crystal, system, method, shortest Ga–O(carboxyl) bond length [Å], greatest interatomic distance between gallium and a carboxyl oxygen bonded to it [Å], Ga–OH2 bond length [Å]
aqueous [Ga(C3H2O4)2(H2O)2]⁻ ion, "octahedral, singlet, ligand bound by 4 carboxyl O; ligand, in any protonation state: malonate", B3LYP-D4/C-PCM with no outer waters, 1.941, 1.953, 2.091